Simulation summary

Calculations on Sr$_2$CeThP$_4$ (P2/m, No. 10) with r²SCAN+rVV10 shifted to the HSE06 gap yield a calculated absorption onset energy minus bandgap of 0.12 eV, an E$_{onset}$ (direct absorption, α = 10/μm) of 1.31 eV, an α$_{direct}$ at λ = 589 nm of 30 per μm and an ideal solar cell efficiency for a 0.5 μm thick absorber with direct absorption only of 28.9 %.
With r2SCAN, we obtain for LaPt$_4$Ga (Cmmm, No. 65) a 4s-projected electron count per Ga site in the occupied bands of 1.2, a mean energy of the filled gallium 4s states measured from the Fermi level of -7.65 eV, a 4p-projected electron count per Ga site in the occupied bands of 2.3 and a mean energy of the filled gallium 4p states measured from the Fermi level of -4.19 eV.
Calculations on CaHfSb$_2$ (R3m, No. 160) with r²SCAN+rVV10 yield an interband ε$_2$ at 0.5 eV of 6.2, an interband ε$_2$ at 0.75 eV of 7.1, an interband ε$_2$ at 1 eV of 17, an interband ε$_2$ at 1.25 eV of 23, an interband ε$_2$ at 1.5 eV of 16 and an interband ε$_2$ at 2 eV of 8.2.
With r²SCAN+rVV10, we obtain for Li$_2$Pt(OH)$_6$ (lithium hexahydroxoplatinate(IV)) (P-3, No. 147) an elastic modulus c$_{15}$ of 3.8 GPa.
With r2SCAN, we obtain for VPd$_5$Pt$_5$ (P1, No. 1) a V 3d projected DOS at the Fermi level (states/eV per V atom) of 1.25, a Pd 4d projected DOS at the Fermi level (states/eV per Pd atom) of 0.80 and a Pt 5d projected DOS at the Fermi level (states/eV per Pt atom) of 1.02.
With r²SCAN+rVV10, we obtain for KAu2SbS4 (I222) a V$_{zz}$ at the K nucleus of -0.94 ×10²¹ V/m², an EFG asymmetry parameter η at the K site of 0.82, a K quadrupolar coupling constant C$_Q$ (absolute value) of 1.38 MHz, a position of the highest-frequency peak in the potassium NQR spectrum of 0.761 MHz, a V$_{zz}$ at the Sb nucleus of 1.29 ×10²¹ V/m² and an EFG asymmetry parameter η at the Sb site of 0.80.
With r2SCAN, we obtain for Ca$_2$RhIr$_3$Sn$_4$ (P-4m2, No. 115) an elastic modulus c$_{11}$ of 138 GPa, an elastic modulus c$_{12}$ of 95.4 GPa, an elastic modulus c$_{13}$ of 109 GPa, an elastic modulus c$_{33}$ of 168 GPa, an elastic modulus c$_{44}$ of 23.3 GPa and an elastic modulus c$_{66}$ of 42.0 GPa.
With r2SCAN, we obtain for HfTiO4 (Cmmm) a m*$_{DOS}$ (electrons) of 1.4 m0, a conduction-band effective DOS at 300 K of 3.9e+19 cm⁻³, a ΔE to next CB of 0.35 eV, a m$_h$* of 2.0 m0, a valence band DOS mass of 2.0 m0 and a VB effective density of states at 300 K of 7.2e+19 cm⁻³.
With r2SCAN, we obtain for MgMn$_3$Pd$_4$ (Fmmm, No. 69) an elastic modulus c$_{44}$ of 86.4 GPa, an elastic modulus c$_{55}$ of 54.1 GPa and an elastic modulus c$_{66}$ of 89.6 GPa.
With r2SCAN, we obtain for CeNiGe$_2$ (Cmcm, No. 63) an elastic modulus c$_{44}$ of 69.6 GPa, an elastic modulus c$_{55}$ of 51.5 GPa and an elastic modulus c$_{66}$ of 60.8 GPa.
With r2SCAN, we obtain for Y$_5$Cu$_2$Ga (I4/mcm, No. 140) a DOS(E$_F$) of 1.17 per eV per atom.
Calculations on MgMn3Ru3P4 (P-6m2) with r2SCAN yield a NN Ru–P separation of 2.34 Å, a NN Mn–P separation of 2.44 Å and a NN Mg–P separation of 2.75 Å.
With r2SCAN, we obtain for Ca3Ga3Al2 (Cmcm) a small-sphere absorption in water over the 400–700 nm range of 13 μm²/μm³ and a small-sphere absorption in water over the 700–1350 nm range of 4.5 μm²/μm³.
Calculations on orthorhombic Br3Li2Rb (Immm) with r²SCAN with spin–orbit coupling yield a VB spin splitting of 0.00 meV, an α (VB spin splitting) of 0.00 eV Å, a CB spin splitting of 0.00 meV and a SOC-induced spin-splitting parameter α (conduction band) of 0.00 eV Å.
With r2SCAN, we obtain for MnCuAu (I4mm, No. 107) an interband ε$_2$ at 0.5 eV of 37, an interband ε$_2$ at 0.75 eV of 16, an interband ε$_2$ at 1 eV of 7.5, an interband ε$_2$ at 1.25 eV of 8.9, an interband ε$_2$ at 1.5 eV of 9.3 and an interband ε$_2$ at 2 eV of 11.
Calculations on Sc$_4$Cu$_2$AuAl (R-3m, No. 166) with r2SCAN yield a bulk modulus B$_0$ of 96 GPa.